Calculated properties

reaction NbCl₅* + Si* → NbCl₄* + SiCl* on Si-terminated NbSi₂(101̄2) precovered with 13.7 Si per nm², 1.53 nm² cell / harmonic transition-state theory on r²SCAN+rVV10//rev-vdW-DF2 (remark: the same calculation in rev-vdW-DF2 missed its lab check on clean surfaces' barriers; a ligand has nearly left the adsorbed molecule; the surface itself rearranges; the layer has a lower arrangement that the search missed; may be too fast, as any rise to the separated fragments isn't counted) / log10 of the forward rate constant in site⁻¹ s⁻¹ at 200 °C and unit coverages 2.6 / log10 of the forward rate constant in site⁻¹ s⁻¹ at 300 °C and unit coverages 4.4 / log10 of the forward rate constant in site⁻¹ s⁻¹ at 400 °C and unit coverages 5.7
InSb (F-43m) with Hg on 3.12% of the In sites (4.5×10²⁰ cm⁻³), periodic array of neutral dopants, at the undoped r2SCAN+rVV10 lattice, no spin-orbit coupling / r²SCAN (remark: the same calculation in HSE06 missed its lab check) / calculated Δ(EC − EV) on doping for the host-like band edges -0.051 eV
amorphous In-Ga-Zn oxide (In:Ga:Zn = 1:4:1), Ga atom (bonded to 5 O; 3.75 Å from the defect) at interstitial H (charge +1; as a hydroxyl; nearest metals Ga at 2.3 Å, Zn at 2.3 Å, Ga at 2.4 Å, Ga at 2.5 Å and In at 2.8 Å) / r²SCAN (remark: such values missed their lab check; a learned potential made the glass) / ⁷¹Ga quadrupole coupling C_Q (eQV_zz/h) 13.2 MHz / electric-field-gradient (EFG) asymmetry η 0.89
clean InN(101̄0) surface, reaction C3H8(g) → CH(CH3)2* + H* (dissociative adsorption; CH(CH3)2 goes to the In atom and H to the N atom) at two bonded surface atoms (bare In and bare N), 1.61 nm² cell / rev-vdW-DF2//r²SCAN+rVV10 (remark: not checked against measurements) / pre-reaction adsorption energy, negative when bound -0.37 eV / ΔE_rxn from the separated reactants to the product -1.51 eV
SiO₂ (amorphous, surface OH: 4.1 nm⁻²), loss peak (mostly the O-H stretch of hydrogen-bonded OH bonded to Hf and Si) in the infrared difference spectrum (after less before, reacting groups only, field normal to the surface, 20 cm-1 line width) of the step O-H* + O-HfBr3* → (O)2HfBr2* + HBr (earlier: HfBr4 binds at O-H and loses Br as HBr), 1.5 nm² cell / r²SCAN+rVV10 (remark: such values missed their lab check in r2SCAN+rVV10; one small patch, and a learned potential made the glass; the product may have lower forms) / harmonic wavenumber 3463 cm-1
bond scission in a free Mn(NH₂)(CO)₃ molecule to form Mn(NH₂)(CO)₂ and CO / PBE0-D3(BJ)//ωB97X-D3(BJ) (remark: not checked against measurements; a ground state's spin is unsure) / ΔE_diss(0 K) 1.03 eV
amorphous In-Zn oxide (In:Zn = 5:1), Zn atom (bonded to 5 O at 1.92 to 2.14 Å), defect-free, quenched sample 7 / HSE06 on r²SCAN geometries (remark: such values missed their lab check; a learned potential made the glass; the sign means little, as η is near 1) / C_Q (e²qQ/h) of ⁶⁷Zn -22.9 MHz
(2×1)-reconstructed Si(100) surface with each dimer atom capped by one F, C atom (bonded to 3 H and N; C-N 1.47 Å; one of 2 alike) of intact adsorbed Sn(NMe2)4, coverage 0.85 per nm² / r²SCAN ΔSCF on r²SCAN+rVV10 geometries (remark: its lab check passed, but had no case like this; at best metastable, as a reacted form is lower) / C 1s BE (vs. E_vac of the adsorbate-free surface, one-point calibration to experiment) 291.69 eV
a-Ga-Zn-O (cation ratio Ga:Zn = 5:1), O atom (bonded to 2 Ga and 1 Zn; 3.28 Å from the defect) at interstitial H (charge +1; as a hydroxyl; nearest metals Ga at 2.4 Å, Zn at 2.5 Å, Zn at 2.5 Å, Ga at 2.6 Å and Ga at 2.8 Å) / HSE06 on r²SCAN geometries (remark: such values missed their lab check; a learned potential made the glass; the sign means little, as η is near 1) / nuclear quadrupole coupling constant C_Q of ¹⁷O -3.89 MHz
gas-phase conversion of SiF₃CH₃ to SiF₄ via protonolysis by HF with release of CH₄ / PBE0-D3(BJ)//ωB97X-D3(BJ) / ΔrH(298 K) -118.7 kJ mol⁻¹
Ge monovacancy near the interface between Al₂O₃ and Ge(001), 0.6 Å into the Ge from interface 1, the upper (001) face of Ge against Al2O3, at a site bonded to 2 Ge + 2 O / TASK (remark: one site in one model; includes a wider rearrangement of the stack; the carrier is trapped on other atoms nearby; its rebonding leaves an atom further out short of a bond; not converged with the cell's size; the same calculation in HSE06 missed its lab check) / effective electron correlation energy, U_eff, of the defect in charge state -1 1.00 eV
aqueous cleavage of the Si-O bond of Si(OH)3-OGe(OH)3 (a cluster model of SiGe's oxide) by HF2⁻ with NH4⁺, 3 further explicit waters, etchant at 1 mol/L, its parts already together, associative path / r²SCAN-D4/SMD//B3LYP-D4 (remark: this method missed its lab check) / activation free energy at 25 °C (largest rise from the reactants or any earlier minimum) 46.4 kJ mol⁻¹ / log10 k (Eyring, per bond, k in s⁻¹, 25 °C, 1 M preassociated etchant) 4.7
4H-SiC, Ti(Si)-F(C) associate, 4H polytype, charge +3, on the C site with 4 Si at 1.88 to 1.90 Å and the Si site with 4 C at 1.88 to 1.89 Å, atom: C with 3 Si at 1.88 to 1.89 Å and 1 Ti at 1.96 Å, 2.0 Å from the defect / PBEsol ΔSCF on r²SCAN geometries (remark: such values missed their lab check) / carbon 1s core-electron binding energy minus its value at the same site in the defect-free lattice 0.82 eV / C 1s BE shift referenced to the mean over C sites in the pristine host 0.80 eV
amorphous In-Ga-Zn oxide (In:Ga:Zn = 3:1:1), O atom (bonded to 3 In and 1 Zn; 3.68 Å from the defect) at an O vacancy with one H 3.9 Å away (charge +1; as H on metal; the missing O was bonded to 1 In and 3 Zn; the metals nearest to the vacant site are Zn at 2.0 Å, Zn at 2.1 Å, Zn at 2.4 Å, In at 2.5 Å and In at 3.0 Å) / HSE06 on r²SCAN geometries (remark: such values missed their lab check; a learned potential made the glass) / nuclear quadrupole coupling constant C_Q of ¹⁷O 2.03 MHz
2H-AlN, Zn(Al)-Hf(Al) associate, charge +1, spin 1/2, about Cs symmetry, nucleus: Al with 4 N at 1.87 to 1.90 Å, 1.9 Å from the atom with the most spin / HSE (remark: the isotropic part lacks core polarization) / ²⁷Al Fermi contact coupling A_iso -24.7 MHz / axial part b of the aluminum-27 hyperfine interaction (A∥ = A_iso + 2b) 1.09 MHz
decomposition of surface-bound CH₃CH(CH₃)OH to surface-bound CH₃CH(CH₃)O and H on Ir(111) with 7.8 coadsorbed Cl atoms per nm², 1.03 nm² cell / rev-vdW-DF2 (remark: this method missed its lab check on clean surfaces' barriers; the layer rearranges into a higher form than its reference, and a lower one may exist; the barrier may be too high, as the path starts above the reactants' lowest state; the search may have missed a lower arrangement of the layer) / intrinsic activation energy of the surface step, from the adsorbed reactant 1.30 eV
aluminum arsenide (AlAs) (F4̄3m, #216), In substituting for Al at the Al core of a 90° Shockley partial, Burgers vector 1/6⟨112⟩, line along ⟨110⟩, glide plane (111), core structure: glide set, with the double-period reconstruction, one defect per 16.1 Å of line / HSE06 on r²SCAN geometries (remark: the same calculation in r2SCAN missed its lab check in Si) / defect–dislocation binding energy for q = 0, positive for attraction 0.30 eV
gas-phase dissociative electron attachment e⁻ + NbCl5(NHMe2) → NbCl4(NHMe2) + Cl⁻ / ωB97M-V//ωB97X-D3(BJ) (remark: not checked against measurements) / thermodynamic threshold energy at 0 K -0.86 eV
bare Pt(111) slab, surface Pt atom (bonded to 9 Pt, and to O of the adsorbate; level with the adsorbate-free surface's top heavy atom) beside intact adsorbed acetylacetone (enol), coverage 0.94 per nm² / r²SCAN on r²SCAN+rVV10 geometries / Bader atomic charge q(Pt) in the electronic ground state 0.18 e / net Bader charge of the core-ionized platinum atom, core-hole charge included 0.19 e
shorted capacitor of wurtzite Al0.67Sc0.33N (0001) on Pt(111) and under W-ended WN(0001), 8 cation planes thick, ordered alloy with zigzag chains of the rarer cation, fcc Pt and NiAs-type WN strained to fit the film, abrupt single-domain model, at the top electrode / r²SCAN+rVV10 (remark: this method missed its lab check; includes any change in the interface's bonding) / n-type SBH difference between polarization states (away from minus toward the electrode) -0.74 eV / eff. screening length -0.030 Å
aqueous equilibrium [Hg(C3H3O4)(OH)(H2O)2] + C3H2O4²⁻ ⇌ [Hg(C3H2O4)2(H2O)2]²⁻ + H2O, ligand, in any protonation state: malonate / PBE0-D3(BJ)/SMD//B3LYP-D4 with 12 explicit outer waters (remark: the same calculation in ωB97M-V/SMD missed its lab check; the method's mean absolute error on like measurements is 3.3 log units) / decadic logarithm of the complexation constant at 25 °C 0.8
sapphire (Al₂O₃), Cuᵢ-N(O) associate, charge +2, spin 1, about C1 symmetry / PBEsol on HSE06 geometries / total aluminum spin population 0.03 electrons / total copper spin population 0.81 electrons / total nitrogen spin population 0.36 electrons / total oxygen spin population 0.81 electrons
Ge-doped AlP (F-43m, 3.8×10²⁰ cm⁻³, 1.56% of P sites substituted), periodic array of neutral dopants, at the undoped r2SCAN lattice, site symmetry 3m, no spin-orbit coupling / LAK on r²SCAN geometries (remark: not checked against measurements; another form is close in energy, and other methods may prefer it) / net magnetic moment per dopant 1 μB / magnetic moment of the germanium atom 0.23 μB / magnetic moment on the ligands of Ge 0.09 μB
zinc substituted for silicon at the coincidence interface between silicon-terminated CoSi₂(111) and tantalum-terminated WC-structured TaN(0001), substituting on the most compressed Si site, one solute atom per 0.86 nm², matched at 7:12 surface cells, rotated by 10.9°, TaN strained by -2.2% and -2.2% / r²SCAN (remark: not checked against measurements; an idealized interface, with no sites tried inside the TaN) / solute segregation energy, referenced to a substitutional site in bulk CoSi₂ (negative values favour segregation) -0.14 eV